Simulation summary

We ran r2SCAN on HSE06 geometries on substitutional cadmium on the tin site in rutile SnO2 in P4_2/mnm, #136 (charge +1, spin 3/2, about C1 symmetry, nucleus: Sn with 6 O at 1.99 to 2.12 Å, 2.12 Å from the atom with the most spin) (remark: the isotropic part lacks core polarization) and found that its a_iso(¹¹⁹Sn) is 59.0 MHz and its A_dip(¹¹⁹Sn) (A∥ = A_iso + 2A_dip) is 1.36 MHz.
When the 12 Zn atoms in amorphous InGaZnO_x (In/Ga/Zn molar ratio 4/1/1) (no defects, quench #6) is calculated with LAK on r2SCAN geometries (remark: such values missed their lab check; a learned potential made the glass), the mean absolute ⁶⁷Zn quadrupolar coupling constant C_Q over all sites is 20.3 MHz, the mean absolute ⁶⁷Zn quadrupolar coupling constant C_Q over the 9 sites coordinated by 4 O atoms is 21.1 MHz and the mean absolute ⁶⁷Zn quadrupolar coupling constant C_Q over the 3 sites coordinated by 5 O atoms is 17.6 MHz.
We ran DD-PBE0 on HSE06 geometries on a complex of substitutional aluminum on the gallium site and substitutional magnesium on the gallium site in α-GaN (charge 0, spin 1/2, about C1 symmetry, nucleus: Ga with 4 N at 1.91 to 1.96 Å, 5.0 Å from the atom with the most spin) (remark: may not be the lowest state of this charge; not fully relaxed; the cell is far too small for this state) and found that its ⁶⁹Ga quadrupole coupling constant is -10.7 MHz and its Voronoi atomic spin population ρ is 0.000 electrons.
We ran r2SCAN+rVV10//rev-vdW-DF2 on acac ligand loss from adsorbed Rh(acac)(CO)2 to give Rh(CO)2* and acac* on Rh(100) (acac: acetylacetonate) (remark: this method puts whole depositions too far uphill) and found that its reaction energy E_rxn, non-interacting separate adsorbates is 0.22 eV.
We ran PW6B95-D3(BJ)//ωB97X-D3(BJ) on the gas-phase oxidative addition Mo(C6H6)(CO)2 + CH3OH → MoH(C6H6)(CH3O)(CO)2 (remark: the same calculation in ωB97M-V missed its lab check on activation energies) and found that its ΔH‡ (298 K, singlet path, vs. separated reactants) is 28.1 kJ mol⁻¹.
When an O atom (neighbours Ga at 1.84 Å (which has 4 O), In at 2.13 Å (5 O), In at 2.18 Å (6 O); 2.51 Å from the defect) at an O vacancy (charge 0; the missing O was bonded to 1 In and 2 Ga; nearest metals Ga at 1.5 Å, Ga at 1.7 Å, In at 2.2 Å, Ga at 3.5 Å and Ga at 3.6 Å) in a-InGaO (In:Ga = 1:5) is calculated with LAK with a full core hole on r2SCAN geometries (remark: such values missed their lab check; a learned potential made the glass), the O K-edge XANES onset shift (same atom, with defect minus without) is -0.42 eV and the O K-edge NEXAFS centroid shift referenced to the same atom without the defect is -0.17 eV.
We ran r²SCAN on Pd migration by the vacancy mechanism in TiSi2 in Cmcm (on Ti's site, paired with a vacancy of Ti, axes a < c < b, rich limits set by the pure elements or spontaneous vacancies, ignoring other compounds) (remark: this method missed its lab check; diffusion in real samples may be far faster) and found that its Ea for diffusion, equilibrium cv, Ti-rich is 6.69 eV and its Ea for diffusion, equilibrium cv, Si-rich is 5.28 eV.
When the reaction Si2H6* → 2 SiH3* on Ru/Si-terminated CsCl-type RuSi(110) precovered with 7.2 Cl per nm² (slab area 0.97 × 10⁻¹⁴ cm² per cell) is calculated with optB88-vdW//rev-vdW-DF2 (remark: the same calculation in rev-vdW-DF2 missed its lab check on clean surfaces' barriers; the surface itself rearranges; the layer rearranges into a higher form than its reference, and a lower one may exist), the reaction barrier measured from the adsorbed reactant is 0.70 eV, the ETS − E(separately adsorbed products) is 0.77 eV and the transition-state energy relative to that on the clean surface, both referenced to the gas phase is 0.70 eV.
When amorphous indium zinc oxide (In:Zn = 1:2 in atomic ratio) with interstitial hydrogen (Δμ = 0 relative to ½H2, EF = CBM, sample 3 with 156 atoms) is calculated with DD-PBE0 (remark: a learned potential made the glass; the activation energy is too high, to judge by measurements), the E_f + Em (lowest formation energy, long-range migration barrier), q = +1 is 0.24 eV.
We ran RPBE//r2SCAN+rVV10 on the reaction Hf* + F* + Ga(NMe2)3(g) → Hf(NMe2)* + GaF(NMe2)2(g) at a top Hf atom (originally bonded to 6 F) on HfF4(-111) (periodic surface cell, 1.78 nm² in area) (remark: not checked against measurements) and found that its energy change on ligand uptake is 0.29 eV.
We ran HISS on a complex of substitutional sulfur on the arsenic site and an arsenic-site vacancy in zinc blende GaAs in F-43m, #216 (μ_tot(q = +1) = 1 μB, μ_tot(q = 0) = 0 μB) (remark: one charge is never the lowest (negative U); one vibration describes it poorly; such values missed their lab check) and found that its effective phonon energy at charge +1, +1/0 configuration coordinate is 9 meV, its electron–phonon coupling strength (Huang–Rhys factor) in charge state 0, from the geometry of charge state +1 is 39, its effective phonon energy at charge 0, +1/0 configuration coordinate is 11 meV and its emission FWHM at 0 K for electron capture in charge state +1 is 0.08 eV.
When HCOO on C2H5-precovered Ru(0001) (4.9 C2H5/nm²) (slab area 1.02 × 10⁻¹⁴ cm² per cell) is calculated with r2SCAN+rVV10//rev-vdW-DF2 (remark: the same calculation in rev-vdW-DF2 missed its lab check on clean surfaces; the layer has a lower arrangement that the search missed; the search may have missed a lower arrangement of the layer), the formation energy referenced to gas-phase H2O, CH4 and H2 is 0.49 eV and the weakening of adsorption relative to the clean surface (positive if weaker) is -0.24 eV.